Simulation summary

gas-phase bond fission of IrOF4 yielding IrOF3 + F
functional: CCSD(T)//ωB97X-D3(BJ)
remark: not checked against measurements; some of this molecule's thresholds have a large triples correction
bond dissociation energy D_0: 2.42 eV

gas-phase bond fission of CBr2I2 yielding CBrI2 + Br
functional: PBE0-D3(BJ)//ωB97X-D3(BJ)
remark: not checked against measurements
bond dissociation energy D_0: 2.11 eV

gas-phase dissociation MgCl(SMe) → MgCl + SMe
functional: B2GP-PLYP-D3(BJ)//ωB97X-D3(BJ)
remark: not checked against measurements
bond dissociation energy D_0: 3.11 eV

the gas-phase dissociation IrO2Cl2 → IrOCl2 + O
functional: CCSD(T)//ωB97X-D3(BJ)
remark: not checked against measurements; some of this molecule's thresholds have a large triples correction
bond dissociation energy D_0: 3.18 eV